## triclinic LaNiCu2(001) surface (space group P-1, No. 2), thickness t = 12.0 Å
r²SCAN results
average distance from each atom to its closest neighbor: 2.531 angstrom
vertical distance between the film's topmost and bottommost nuclei: 9.915 angstrom
minimum interatomic distance: 2.388 angstrom

## rhombohedral YHBrI (space group R3m, No. 160), neutral hydrogen vacancy (V_H), 28-atom supercell
rev-vdW-DF2 results
net magnetic moment of the simulation cell (spin only): 0.999 μB
largest on-site spin moment: 0.172 μB

## monoclinic In3Au2Sb2P3 (space group Cm, No. 8)
GGA-PBEsol results
average DOS within approximately ±0.4 eV of the Fermi level: 0.460 states/eV per atom

## hexagonal calcium iridate (space group P6322, No. 182), chromium dopant on an iridium site (Cr_Ir), 1-in-6 replacement
MS0 results
average DOS within approximately ±0.4 eV of the Fermi level: 0.324 states/eV per atom
spin polarization near the Fermi level: -49.03 %
net magnetic moment of the simulation cell (spin only): 0.999 μB
largest on-site spin moment: 2.027 μB

## monoclinic ScPd6Ga2(010) surface (space group C2/m, No. 12), thickness t = 4.5 Å
r2SCAN+SOC results
work function: 4.47 eV

## Ni2In-type MnCoGe, lead dopant on a manganese site (Pb_Mn), 1-in-12 replacement
GGA-PBEsol results
average DOS within approximately ±0.4 eV of the Fermi level: 0.803 states/eV per atom
spin polarization near the Fermi level: -12.55 %
net magnetic moment of the simulation cell (spin only): 30.51 μB
largest on-site spin moment: 2.826 μB

## tetragonal K2NiO2 (space group I4/mmm, No. 139)
HISS results
calculated band gap Eg: 4.76 eV

## tetragonal Zr3Te (space group P4/mmm, No. 123), selenium dopant on a tellurium site (Se_Te), 1-in-8 replacement
HSE results
average DOS within approximately ±0.4 eV of the Fermi level: 0.628 states/eV per atom

## TiAl3-type Pd3In, aluminum dopant on an indium site (Al_In), 1-in-8 replacement
BEEF-vdW results
remark: doubtful: it includes the strain energy of another functional's geometry
substitution energy: -0.49 eV

## Zr3Ta5C8 (space group C2/m), neutral Ta-on-Zr antisite (site 2 of 2), 48-atom cell
r2SCAN+SOC results
average DOS within approximately ±0.4 eV of the Fermi level: 0.269 states/eV per atom

## monoclinic SrNi2F6 (space group C2/m, No. 12)
DD-RSH-CAM results
optical reflectivity at a wavelength of 589 nm: 1.943 %
n(589 nm): 1.324
optical extinction coefficient at a wavelength of 589 nm: 0.000
n(193 nm): 1.346
optical extinction coefficient at a wavelength of 193 nm: 0.000

## tetragonal NiTaO4(110) surface (space group I41md, No. 109), thickness t = 7.0 Å
r2SCAN+rVV10 results
largest on-site spin moment: 0.968 μB

## monoclinic arsenic trioxide (space group P21, No. 4)
r2SCAN+D3(BJ) results
E_form: -1.27 eV per atom
measured: As2O3 (phase not stated): formation enthalpy = -157 kcal/mol, or -1.362 eV/atom (298 K)

## orthorhombic La2Rh4GaSn3 (space group C222, No. 21), arsenic dopant on a tin site (As_Sn) (4-fold site), 1-in-9 replacement
BEEF-vdW results
average DOS within approximately ±0.4 eV of the Fermi level: 0.702 states/eV per atom

## tetragonal BaCuSn (space group P4/nmm, No. 129), lanthanum dopant on a barium site (La_Ba), 1-in-8 replacement
r²SCAN results
average DOS within approximately ±0.4 eV of the Fermi level: 0.552 states/eV per atom

## tetragonal Y5AgCu2 (space group I4/mcm, No. 140), neutral copper interstitial (Cu_i), vs. pure elements, 32 atoms/cell
LDA results
remark: doubtful: it includes the strain energy of another functional's geometry
formation enthalpy: -0.18 eV

## monoclinic Ba3Zn4Si4 (space group C2/m, No. 12), cadmium dopant on a zinc site (Cd_Zn) (4-fold site), 1-in-12 replacement
vdW-DF-cx results
average DOS within approximately ±0.4 eV of the Fermi level: 0.336 states/eV per atom

## tetragonal CaZr4Zn5(101) surface (space group P4/mmm, No. 123), thickness t = 9.9 Å
vdW-DF-C09 results
work function: 3.11 eV

## rhombohedral InGa2BAs4(11-20) surface (space group R3m, No. 160), thickness t = 3.9 Å
HSE03 results
conduction band minimum below the vacuum level: 3.53 eV

## tetragonal Ca7PbO4Po4 (space group I-42m, No. 121)
HSE results
ΔH_mix relative to Pb2OPo (P4/nmm) and Ca2OPo (P4/nmm): 32.10 meV/atom

## tetragonal tetratantalum hafnium pentacarbide (space group I4/m, No. 87)
r2SCAN+SOC results
average DOS within approximately ±0.2 eV of the Fermi level: 0.276 states/eV per atom

## tetragonal MgLa2Ga2 (space group P4/mbm, No. 127), zinc dopant on a gallium site (Zn_Ga), 1-in-12 replacement
LDA results
remark: doubtful: the cell isn't fully relaxed
average DOS within approximately ±0.4 eV of the Fermi level: 1.042 states/eV per atom

## GeO2 (space group Pna21), (100) surface, 5.2 Å film
GGA-PBEsol results
ionisation energy: 8.09 eV

## Fe5Pt4Pd (space group C2/m), neutral Pd-on-Pt antisite (next to 8 Fe and 4 Pt), 30-atom cell
OFR2 results
average DOS within approximately ±0.4 eV of the Fermi level: 0.670 states/eV per atom
spin polarization near the Fermi level: -40.62 %
net magnetic moment of the simulation cell (spin only): 49.4 μB
largest on-site spin moment: 2.987 μB